With r²SCAN, we obtain for the Sr_Mg defect in B1 MgO (charge state q = 0) a Sr off-site displacement Δr of 0.00 Å.